Computed values

Compound  Symmetry  Functional  Remark  Formation energy referenced to the P4mm phases of Ag4TeSe and Au4TeSe [meV per atom]
Ag3AuTeSe  Cm  M06-SX  doubtful: it includes the strain energy of another functional's geometry  -15.87